DFT results

formula; symmetry; case; theory; remark; result
bare Cu(111) surface; -; "MoO2Cl2 adsorbed on a full inhibitor layer of butylphosphonic acid (bound by BuPO3H2 → PC4H10O3* + ½ H2; 5.4 per nm²), 1.48 nm² cell"; r2SCAN+rVV10; -; "shortest distance from the molecule's O to an inhibitor's H 2.41 Å; height of the precursor's Mo above the undisturbed layer's top heavy atom 2.8 Å; net Bader charge of the adsorbed molecule -0.21 e"
cyclo[CH₂CH₂CH₂CH₂CH₂CH₂](ads) → cyclo[CH₂CH₂CH₂CH₂CH₂CH](ads) + H(ads) on the mixed Ru/Si-terminated (110) surface of CsCl-structured RuSi; -; -; optB88-vdW//rev-vdW-DF2; not checked against measurements; reaction energy (each species adsorbed separately) 0.51 eV
reaction of [Cu(H₂O)₄]⁺ with C₅H₇O₂⁻ in water yielding dissolved [Cu(C₅H₇O₂)(H₂O)] plus 3 H₂O; -; ligand, in any protonation state: acetylacetonate; DLPNO-CCSD(T)/CBS//B3LYP-D4 plus ωB97M-V/SMD solvation with no outer waters; "the same calculation in ωB97M-V/SMD missed its lab check; the method's mean absolute error on like measurements is 9.5 log units"; log10 of the binding constant at 25 °C 13.3
unsupported 11-cation-layer slab model of the rutile (P42/mnm) SnO₂ (001) surface; -; bare; r2SCAN+rVV10; not checked against measurements; "mean cation Bader charge in cation layer 1 (counted from the surface, mean of both faces) 2.35 e; mean cation Bader charge in cation layer 2 (counted from the surface, mean of both faces) 2.58 e; mean cation Bader charge in cation layer 3 (counted from the surface, mean of both faces) 2.60 e; mean cation Bader charge in cation layer 4 (counted from the surface, mean of both faces) 2.59 e; mean cation Bader charge in cation layer 5 (counted from the surface, mean of both faces) 2.60 e; mean cation Bader charge in cation layer 6 (counted from the surface, mean of both faces) 2.60 e"
Mg,Mo-codoped polar orthorhombic ZrO₂ (Pca2₁) with 3.12% Mg and 3.12% Mo on the cation sites; -; stress-free, one quasi-random Zr30MgMoO64 cell; DFT (PBEsol); not checked against measurements; "Hill bulk modulus 191 GPa; Hill shear modulus 98 GPa"
GaAs; P63mc; slip by 1/3[-12-10] on (10-10), between atomic planes 1.15 Å apart, between its closer planes; r2SCAN meta-GGA; not checked against measurements; "unstable stacking fault energy (relaxed only along the normal) 1812 mJ/m²; fraction of the slip at the energy's maximum (relaxed only along the normal) 0.5; greatest restoring stress (relaxed only along the normal) 21.75 GPa"
gaseous TaS2⁺; -; singlet, cation of: tantalum disulfide; ωB97X-D3(BJ); -; "Hirshfeld charge on the Ta atom 1.06 e; Hirshfeld charge on each S atom -0.03 e"
Y-doped antipolar o-Hf₀.₅Zr₀.₅O₂ (Pbca), Y on 6.25% of cation sites, 1.56% compensating and 1.56% uncompensated V_O as fractions of O sites; -; stress-free, one quasi-random Hf15Zr15Y2O62 cell; r2SCAN+rVV10; -; "mean Bader charge of Y 2.19 e; mean Bader charge of Hf 2.71 e; mean Bader charge of Zr 2.62 e; mean Bader charge of O -1.36 e"
gaseous Fe(PF3)3; -; name: tris(trifluorophosphine)iron; ωB97M-V//ωB97X-D3(BJ); not checked against measurements; "vertical ionization energy 8.23 eV; adiabatic ionization energy 6.83 eV; vertical electron affinity 1.53 eV"
low-density a-InGaZnO₄ model with ρ = 5.53 g·cm⁻³; -; O atom (neighbours Zn at 1.91 Å (which has 4 O), Zn at 2.04 Å (4 O), In at 2.18 Å (6 O), In at 2.25 Å (5 O)), defect-free, quenched sample 1, 1 eV broadening, energy scale calibrated to ZnO's measured peak; r2SCAN with a full core hole; "such values missed their lab check; a learned potential made the glass"; "onset of the O K-edge absorption (where the cross-section reaches 0.25 Mb) 531.75 eV; centroid of the O K-edge absorption (over 528 to 548 eV) 538.42 eV; peak energy of the O K-edge absorption (1st of 5 peaks) 533.3 eV; peak energy of the O K-edge absorption (2nd of 5 peaks) 535.8 eV; peak energy of the O K-edge absorption (3rd of 5 peaks) 539.6 eV; peak energy of the O K-edge absorption (4th of 5 peaks) 542.0 eV"
bare Ru(0001) surface; -; "reaction SiMe2(nBu)(NMe2) → C8H20NSi* + H* (by C-H scission; SiMe2(nBu)(NMe2) = butyl(dimethylamino)dimethylsilane), 1.01 nm² cell"; r2SCAN+rVV10; crowded by its periodic images; "Bader charge of the reacting Ru atom at the transition state 0.06 e; Bader charge of the reacting C atom at the transition state -0.96 e; Bader charge of the reacting H atom at the transition state -0.03 e"
Ti in place of one Co atom 0.1 Å below the Co/Si-terminated CoSi(100) surface; -; -; rev-vdW-DF2; this method missed its lab check on pure metals; segregation energy (from the like site 4.3 Å deep, negative if this site is favored) -1.04 eV
aluminum (Al); Fm3̄m; B-steps, running along a close-packed direction with triangular microfacets, on the (111) surface, unreconstructed, one layer high; RPBE on rescaled PBEsol geometries; "the same calculation in r2SCAN+rVV10 missed its lab check; not converged with the slab's thickness or the k-mesh; not resolved from 1"; ratio of step energies (this one's per length to that of the A step (close-packed, with a square microfacet)) 1.04
Zr(NEtMe)4 adsorbed on hydroxylated anatase TiO2(001), with 4.7 terminal OH per nm²; -; coverage 0.39 per nm², intact; r2SCAN+rVV10; "not checked against measurements; the gap nearly closes, so it's sensitive to the cell and method; the real surface's reconstruction is left out; at best metastable, as a reacted form is lower in r2SCAN+rVV10"; adsorption energy (negative if bound) -1.22 eV
gas-phase protolysis Ru(C2H5)Cp(CO)2 + N2H4 → Ru(NH2NH)Cp(CO)2 + C2H6; -; -; ωB97M-V//ωB97X-D3(BJ); this method missed its lab check on activation energies; activation enthalpy at 298 K (from separated reactants, singlet path) 222.2 kJ/mol
bare W(110); -; ordered monolayer of the amine C4H11N (R-NH2 → RNH2*, R = butyl), 4.04 molecules per nm², 2 per cell; optB88-vdW on rev-vdW-DF2 geometries; "this kind of calculation missed its lab check; such changes were mostly too negative; noisy by about 0.05 eV"; change in work function on coating -2.71 eV
amorphous In2O3; -; defect-free; HSE06 ΔSCF on r2SCAN geometries; "such values missed their lab check; a learned potential made the glass"; "change in the mean binding-energy difference O 1s less In 3d (relative to crystalline In2O3, mean over 4 quenched samples) -0.11 eV; change in the mean binding-energy difference O 1s less In 3d (relative to crystalline In2O3, lowest of 4 quenched samples) -0.14 eV; change in the mean binding-energy difference O 1s less In 3d (relative to crystalline In2O3, highest of 4 quenched samples) -0.09 eV; scatter (1σ) of the change in the mean binding-energy difference O 1s less In 3d (over 4 quenched samples) 0.03 eV"
gas-phase EI fragmentation pathway SiClBr + e⁻ → SiCl + Br⁺ + 2e⁻; -; -; r2SCAN-D4//ωB97X-D3(BJ); not checked against measurements; thermochemical threshold energy at 0 K 15.59 eV
As-doped 2H-MoS₂ (P63/mmc, 6.25% of S sites substituted, 2.3×10²¹ cm⁻³); -; bulk layered crystal, periodic array of neutral dopants, at the undoped r2SCAN+rVV10 lattice, no spin-orbit coupling; r2SCAN on r2SCAN+rVV10 geometries; the same calculation in HSE06 missed its lab check; "optical effective mass (undoped host with as many holes in rigid bands) 0.963 m_e; unscreened plasma energy (undoped host with as many holes in rigid bands) 1.82 eV"
Mo(110), with half a layer of O in threefold hollows (2×1); -; "surface Mo atom (bonded to O and 10 Mo, and to O of the adsorbate; 1.1 Å below the adsorbate-free surface's top heavy atom; one of 2 alike) beside intact adsorbed Hf(OMe)4, coverage 0.89 per nm²"; r2SCAN ΔSCF on r2SCAN+rVV10 geometries; its lab check passed, but had no case like this; "core-level Mo 3d5/2 binding energy (from the Fermi level, calibrated to one measured line) 228.17 eV; core-level Mo 3d5/2 binding-energy shift (relative to the substrate's own line) 0.27 eV; initial-state part of the Mo 3d5/2 shift (relative to the substrate's own line) 0.41 eV; final-state (screening) part of the Mo 3d5/2 shift (relative to the substrate's own line) -0.14 eV"
loss of the N(CH₃)₂ ligand from Al(N(CH₃)₂)I2* to form AlI₂* and N(CH₃)₂* on the Al-terminated (110) surface of Al₃Ti; -; -; optB88-vdW//rev-vdW-DF2; this method puts whole depositions too far uphill; reaction energy (each species adsorbed separately) 0.22 eV
β-Si3N4; P63/m; P on Si's site, in its lowest form at each charge; HSE06 hybrid DFT; not checked against measurements; "relaxation volume (charge +1, Fermi level at the valence band top) -3.1 Å³; relaxation volume (charge +1, Fermi level at the conduction band bottom) -0.9 Å³; slope of the formation energy with tensile biaxial strain in the (001) plane (charge +1, Fermi level at the valence band top) 60 meV/%; slope of the formation energy with tensile strain under uniaxial stress along [100] (charge +1, Fermi level at the valence band top, minimum over orientations) 7 meV/%; slope of the formation energy with tensile strain under uniaxial stress along [100] (charge +1, Fermi level at the valence band top, maximum over orientations) 24 meV/%"
H₂S adsorbed on the bare a-HfO₂ surface (a = amorphous); -; coverage 0.84 per nm², intact; RPBE-D3//r2SCAN+rVV10; "not checked against measurements; one small patch, and a learned potential made the glass; at best metastable, as a reacted form is lower in r2SCAN+rVV10"; adsorption energy (negative if bound) -0.88 eV
reaction 2 NH2* → NH3* + NH* on Mo/N-terminated β-Mo2N(001); -; -; optB88-vdW//rev-vdW-DF2; "the same calculation in rev-vdW-DF2 missed its lab check; the barrier may be too low, as DFT didn't follow the whole path"; activation barrier from the separately adsorbed reactants 0.72 eV